Within r2SCAN+U, Li<sub>3</sub>BiMnO<sub>6</sub> (lithium bismuth manganese oxide) (C2) is found to have a closest Mn–O contact distance of 1.90 Å, a closest Li–O contact distance of 1.96 Å and a closest Bi–O contact distance of 2.08 Å.
Within DFT-r2SCAN, RhZn<sub>7</sub> intermetallic (Fm-3m) is found to have a closest Rh–Zn contact distance of 2.69 Å and a nearest-neighbour spacing d(Zn–Zn) of 2.69 Å.
Within DFT-r2SCAN, Cu<sub>3</sub>GeS<sub>4</sub> (I-42m) is found to have a closest Ge–S contact distance of 2.26 Å and a closest Cu–S contact distance of 2.27 Å.
Within DFT-r2SCAN, W<sub>2</sub>CoPt intermetallic (I4/mmm) is found to have a closest Co–Pt contact distance of 2.68 Å and a nearest-neighbour spacing d(W–W) of 2.68 Å.